DFT results

Crystal, Symmetry, Case, Method, Remark, Energy of formation [eV]
ZrTi3N2, Amm2, "neutral Ti-on-Zr antisite, 24-atom cell, from the pure elements", HSE06, doubtful: it includes the strain energy of another functional's geometry, -0.04
ZnPdNbTi, P4mm, "neutral vacant palladium site, relative to the pure elements, supercell of 32 atoms", r²SCAN+D3(BJ), -, 2.49
In3GaSe4, P1, "neutral Se vacancy (site 2 of 8), 32-atom cell, from the pure elements", HSE06+D3(BJ), doubtful: it includes the strain energy of another functional's geometry, 2.77
Cd2SSe, I41/amd, "neutral Cd vacancy, 32-atom cell, from the pure elements", PBEsol, -, 2.27
Sb6STe8, -, "neutral S-on-Sb antisite (site 3 of 3) in a sheet, 30-atom cell, from the pure elements", PET-OMAD-S+D3(BJ) (machine-learned potential), -, 1.14
Al3PtCa2, P63/mmc, "neutral aluminum-on-platinum antisite defect, relative to the pure elements, supercell of 36 atoms", r²SCAN+SOC, doubtful: it includes the strain energy of another functional's geometry, 2.33
LaCrP2O8, P-3, "neutral P vacancy, 36-atom cell, from the pure elements", r²SCAN+rVV10, doubtful: it includes the strain energy of another functional's geometry, 11.68
ZnPd9Nb2, P4/mmm, "neutral zinc-on-niobium antisite defect, relative to the pure elements, supercell of 24 atoms", MACE-MPA-0 (machine-learned potential), -, -0.19
Pt5YAs, P4/mmm, "neutral vacant yttrium site, relative to the pure elements, supercell of 28 atoms", rev-vdW-DF2, doubtful: it includes the strain energy of another functional's geometry, 5.50
Mn2Cl2BrI, Cm, "neutral manganese interstitial, relative to the pure elements, supercell of 24 atoms", rVV10, -, 2.48
MgHf2O5, Cmc21, "neutral O vacancy (site 3 of 5), 32-atom cell, from the pure elements", r²SCAN+rVV10, -, 6.98
Ba8Pd3P, R-3m, "neutral P-on-Pd antisite, 24-atom cell, from the pure elements", HSE06, doubtful: it includes the strain energy of another functional's geometry, -1.33
YNaP2S6, P-1, "neutral vacant sulfur site (site 2 of 6), relative to the pure elements, supercell of 40 atoms", r²SCAN+D3(BJ)-ATM, doubtful: it includes the strain energy of another functional's geometry, 1.42
BiPd14Pt, Amm2, "neutral platinum-on-palladium antisite defect (site 2 of 7), relative to the pure elements, supercell of 32 atoms", PBEsol, -, -0.02
Sn2Ge7C3, Cm, "neutral Ge vacancy (site 2 of 7), 48-atom cell, from the pure elements", HSE06, doubtful: it includes the strain energy of another functional's geometry, 2.54
Sc8As3PTe3, R-3m, "neutral arsenic-on-tellurium antisite defect, relative to the pure elements, supercell of 30 atoms", HSE06, doubtful: it includes the strain energy of another functional's geometry, -0.31
Ir3W, Pm-3m, "neutral vacant iridium site, W-rich limit, 32-atom supercell", LDA, doubtful: it includes the strain energy of another functional's geometry, 3.18
Zr2Ti6Si7Ge, Cm, "neutral Si vacancy (site 4 of 5), 32-atom cell, from the pure elements", r²SCAN+SOC, doubtful: it includes the strain energy of another functional's geometry, 2.83
Al3Ir4Hf, P4/mmm, "neutral aluminum-on-hafnium antisite defect, relative to the pure elements, supercell of 32 atoms", r²SCAN+SOC, doubtful: it includes the strain energy of another functional's geometry, 0.60
Mg4Zn3O7, R3, "neutral Zn vacancy, 28-atom cell, from the pure elements", r2SCAN, -, 5.13
Zr5CN4, Immm, "neutral B interstitial, 30-atom cell, from the pure elements", r2SCAN, -, 4.09
W4NbS10, Cm, "neutral vacant sulfur site (site 3 of 10), relative to the pure elements, supercell of 30 atoms", r²SCAN+D3(BJ)+SOC, doubtful: it includes the strain energy of another functional's geometry, 3.46
MoTlOI4, P1, "neutral I vacancy (site 2 of 2), 28-atom cell, from the pure elements", r²SCAN+rVV10, not the ground state, 1.88
Al7Ni3CoRh3, P1, "neutral vacant nickel site (next to 8 Al, 2 Ni and 4 Rh), relative to the pure elements, supercell of 28 atoms", r²SCAN+rVV10, -, 0.63